formula  space group  theory  remark  computed energy band gap [eV]
rhombohedral KNbO$_3$  R3m  DFT-r2SCAN  -  2.74
CaGe$_4$Li$_3$Mg  Amm2  DFT-r2SCAN  -  0.00
samarium scandium sulfide (SmScS3)  Pnma  HSE06+D3  4f levels left out  0.96
Ge$_2$MnO$_6$  Pnnm  DFT-HSE06  -  2.98